Calculated properties

Task: estimate the DD-PBE0 on HSE06 geometries result for a vacancy–B defect pair (V_N–B_N) in h-BN in No. 194 (at the measured lattice, charge 0, spin 1/2, about Cs symmetry, nucleus: B with 1 N at 1.49 Å and 1 B at 1.63 Å, 1.63 Å from the atom with the most spin).
Answer: isotropic ¹¹B hyperfine coupling a 11.4 MHz, axial ¹¹B hyperfine coupling b (A∥ = a + 2b) 12.3 MHz and net spin on the atom (in its Voronoi cell) 0.227 electrons